| compound | space group | case | method | remark | result |
|---|---|---|---|---|---|
| ReO3-type uranium(VI) oxide | - | Cu interstitial | HSE | The perfect crystal gains by a distortion that a defect or a carrier set off in another calculation, so it is probably unstable at 0 K, and these numbers are for the undistorted form | transition level ε(3+/2+) measured from the VBM 0.94 eV; transition level ε(3+/2+) measured down from the CBM 2.30 eV |
| Sr2ScF7 | P21/c | neutral Sc vacancy defect, under scandium-rich conditions | r²SCAN | - | formation energy of the unrelaxed defect 20.51 eV; net magnetic moment change Δμ 1 μB |
| GaNb3O9(110) surface | Pmc21 | top layer 2 O, then Ga and O, from the bulk band edges | HSE | - | ionization energy 8.5 eV |
| cubic Y2O3 | Ia-3 | Al on Y's site next to Ge on Y's site | r²SCAN | the host may rearrange around Al_Y–Ge_Y(+3) | transition level ε(3+/2+) measured from the VBM -0.23 eV |
| Sc2Co3Ir(0001) surface | R-3m | top layer a half-occupied layer of Ir, then Sc | r²SCAN | - | γ_surf 2.3 J m⁻² |
| wolframite-type indium vanadate(010) surface | P2/c | top layer 2 O, then In, from the bulk band edges | r²SCAN | - | ionization energy 7.0 eV |
| C6H4Ag2N8 | Pna21 | C vacancy, site 4a at 0.15 0.97 0.15, in equilibrium with the phases into which the crystal would decompose | r2SCAN+rVV10 with HSE06 band edges | - | charge-state 0 formation energy (EF at the VB maximum) 0.69 eV |
| Be2TeSe | I-42d | interstitial Se, in the growth that favours it most | r2SCAN with HSE06 band edges | - | charge-state +2 formation energy (EF at the VB maximum) 3.42 eV; charge-state +1 formation energy (EF at the VB maximum) 3.87 eV; charge-state 0 formation energy (EF at the VB maximum) 3.84 eV; charge-state -1 formation energy (EF at the VB maximum) 6.77 eV; charge-state -2 formation energy (EF at the VB maximum) 9.48 eV |
| Al5C3N | P63mc | antisite C on the Al sublattice, Wyckoff 2b, x = 1/3, y = 2/3, z = 0.08, at the chemical potential limit most favourable to the defect | r2SCAN with HSE06 band edges | further charges may be stable | ΔHf (EF = E_VBM + Eg/2) 2.66 eV |
| rock-salt magnesia | - | K diffusing interstitially, q = +1 | r²SCAN | The lowest form's or the saddle's largest moves, in the smaller cell and then in HSE06, add up to over 0.8 Å, so HSE06's value is less sure | three-dimensional migration energy 1.23 eV |
| Gd2SBr2 | R-3m | - | r2SCAN+rVV10 | - | volume per atom 27 Å³/atom |
| c-indium(III) oxide | - | In vacancy defect | HSE | - | metastable transition level ε(0/−) measured from the VBM 2.13 eV; metastable transition level ε(0/−) measured down from the CBM 0.47 eV; metastable transition level ε(−/2−) measured from the VBM 2.35 eV; metastable transition level ε(−/2−) measured down from the CBM 0.25 eV; metastable transition level ε(2−/3−) measured from the VBM 1.77 eV; metastable transition level ε(2−/3−) measured down from the CBM 0.83 eV |
| AgCu2AsS4 | I-42m | (110) surface, ending in S over 2 Cu, from the bulk band edges | r²SCAN | - | ionization energy 5.8 eV |
| CaMg4Ag(100) surface | Pmma | top layer a half-occupied layer of Mg, then Mg and Mg and, on the other side, top layer a half-occupied layer of Mg, then CaMgAg | r²SCAN | - | average surface energy 0.84 J m⁻²; average tensile surface stress (τ11 + τ22)/2 0.3 N/m |
| PbSnTe2 | P4/mmm | Pb vacancy defect, defect formation energy minimized over growth conditions | r2SCAN+rVV10 with HSE06 band edges | Its formation energy is below zero at every Fermi level, so either the crystal takes up this defect in bulk, or a competing phase that would limit it isn't listed | charge-state 0 formation energy (EF at the VB maximum) -0.52 eV; charge-state -1 formation energy (EF at the VB maximum) -0.52 eV; charge-state -2 formation energy (EF at the VB maximum) -0.52 eV |
| CsC2O2(100) surface | C2/m | top layer Cs, then 2 O, from the bulk band edges | r²SCAN | - | ionization energy 3.8 eV |
| SiP2O7 (silicon pyrophosphate) | P63/m | neutral O vacancy defect, Wyckoff 2c, x = 1/3, y = 2/3, z = 0.25, O-rich growth | r²SCAN | - | formation energy E_f 4.8 eV |
| Ra(AsF6)2 | P1 | - | r2SCAN+rVV10 | - | calculated smallest direct band-gap energy Eg,dir 6.41 eV; calculated SOC-corrected band gap 6.38 eV |
| CdZn4S5 | P3m1 | In on Cd's site, site 1a at 0 0 0 | HSE | further charges may be stable | transition level ε(+/0) measured from the VBM 2.52 eV; transition level ε(+/0) measured down from the CBM 0.05 eV |
| In4Sn3O12 | P1 | small electron polaron | r²SCAN | no self-trapped carrier was found | stabilisation energy of the self-trapped state 0.00 eV |
| Tl (thallium metal) | P63/mmc | (10-11)-oriented surface, top layer Tl, then Tl | r²SCAN | - | average surface stress (fxx + fyy)/2 (positive in tension) -0.1 N/m |
| C28H16Cu2FeN12 | P-1 | S on N's site, site 2i at 0.2 0.79 0.02 | r2SCAN+rVV10 with HSE06 band edges | - | N_unpaired (q = +1) 0.00; N_unpaired (q = 0) 1; N_unpaired (q = -1) 0.00 |
| LuBiO3 | C2/c | H interstitial, defect formation energy minimized over growth conditions | r2SCAN with HSE06 band edges | - | charge-state +1 formation energy (EF at the VB maximum) -1.66 eV; charge-state 0 formation energy (EF at the VB maximum) 1.79 eV; charge-state -1 formation energy (EF at the VB maximum) 4.52 eV |
| LiAg2PS4 | I-42m | Cd substitutional on Ag, defect formation energy minimized over growth conditions | r2SCAN with HSE06 band edges | - | charge-state +1 formation energy (EF at the VB maximum) -0.40 eV; charge-state -1 formation energy (EF at the VB maximum) 3.60 eV |
| SrSi7P10 | P1 | O substitutional on P, 1a position with (x, y, z) = (0.55, 0.16, 0.91) | r2SCAN with HSE06 band edges | - | transition level ε(+/0) measured from the VBM 1.34 eV; transition level ε(+/0) measured down from the CBM 0.02 eV |
| 3C-silicon carbide | F-43m | antisite C on the Si sublattice paired with a Si vacancy defect | HSE | C_Si–v_Si(+1) can rearrange into a lower defect; C_Si–v_Si can rearrange into a lower defect; v_Si(+1) can rearrange into a lower defect; v_Si can rearrange into a lower defect | binding energy of the complex for EF at the VBM (energy cost of separating the pair) 0.83 eV |
| CsTaB2O6 | Pmn21 | (110) surface, ending in BO2 over 2 O, from the bulk band edges | r²SCAN | - | E_vac − E_CBM 2.3 eV |
| YScPt2Ga4 | Amm2 | (001) surface, ending in Y over 2 Ga | r²SCAN | - | work function φ 3.2 eV |
| sphalerite zinc telluride | - | Ta substitutional on Zn | r2SCAN+rVV10 with HSE06 band edges | - | zero-phonon line for hole capture in charge state 0 1.65 eV; structural relaxation energy after a defect of charge 0 captures a hole 0.23 eV; mean phonon energy ħω for hole capture at q = 0 16 meV; lower limit on the Huang–Rhys factor for hole capture by a center of charge 0 14.7; classical nonradiative hole-trapping barrier (defect charge 0 before capture) 2.12 eV; emission maximum assuming radiative hole capture by a center of charge 0 1.41 eV |
| FeSO4 | Pnma | (011) surface, ending in half a plane of FeO2 over O | r2SCAN+U | - | lowest empty surface level below the bottom of the conduction band 0.26 eV; average surface stress (fxx + fyy)/2 (positive in tension) -0.3 N/m |
| V(PO4)F | C2/c | (111) surface, ending in OF over F (out of OF) and PO, from the bulk band edges | HSE | - | ionization energy 10.2 eV |
| zircon-type ZrSiO4 | - | Al substitutional on Zr | r2SCAN with HSE06 band edges | - | emission linewidth at 300 K for electron capture by the 0 charge state 0.75 eV |